{"compound": "I-substituted ZnO (P63mc, O-site dopant fraction 6.25%, dopant concentration 2.6×10²¹ cm⁻³)", "system": "periodic dopants in charge state q = 0, undoped lattice parameters from r2SCAN, w/o SOC", "method": "LAK on r2SCAN geometries", "remark": "not checked against measurements", "unfolded spectral weight at the Fermi level [%]": 69, "relative I weight in the band's Fermi-surface states [%]": 1.7, "replaced-atom character of the undoped band at the Fermi surface [%]": 3.5}
{"compound": "cubic SiC (3C, F-43m) with 3.12% of the carbon atoms replaced by bismuth (1.5×10²¹ cm⁻³)", "system": "periodic dopants in charge state q = 0, undoped lattice parameters from r2SCAN, w/o SOC", "method": "LAK on r2SCAN geometries", "remark": "not checked against measurements", "unfolded spectral weight at the Fermi level [%]": 62, "relative Bi weight in the band's Fermi-surface states [%]": 6.4, "replaced-atom character of the undoped band at the Fermi surface [%]": 0.8}